crystal & case & functional & remark & ¹⁷O QCC (C_Q) [MHz] \\
\hline
amorphous InGaZnO4 of low density (5.53 g/cm³) & O atom (bonded to 1 In and 2 Ga at 1.84 to 2.15 Å), defect-free, quenched sample 4 & r2SCAN with semicore states & such values missed their lab check; a learned potential made the glass & 5.25 \\